{"compound": "thermal ALD of Ni2Al3 on Al-terminated Ni2Al3(10-11) from Ni(iPr-dad)2, then Al(N(CH3)2)3, then H2", "system": "doses: 10 Pa for 2 s then 100 Pa for 10 s then 100 Pa for 10 s, with 5 s purges, iPr-dad: 1,4-diisopropyl-1,4-diazabutadiene", "method": "a mean-field microkinetic model on r2SCAN+rVV10//rev-vdW-DF2 (worse than guessing on published processes)", "remark": "this model missed its lab check; the precursor already loosens a ligand as it lands; the model has no sink for the precursor's carbon, so any that stays limits growth; no growth of Ni2Al3, with solid C favoured; that may be false, as this functional puts deposition too far uphill", "net Al deposition per ALD cycle at 200 °C [atoms/nm²]": 0.0050, "net Ni deposition per ALD cycle at 200 °C [atoms/nm²]": 0.00}